Ti2Ta (P-1); r²SCAN; plasma frequency: 3.47 eV; rms Fermi velocity: 2.60 ×10⁵ m/s; resistivity times mean free path: 11.7 ×10⁻¹⁶ Ω m²; lowest plasma frequency: 3.22 eV; highest plasma frequency: 3.83 eV; resistivity times mean free path along best axis: 9.64 ×10⁻¹⁶ Ω m²
C1 Eu2 Ge1 Ir2 (Immm); r²SCAN; interband ε2 (3 eV): 7.1; interband ε2 (5 eV): 5.5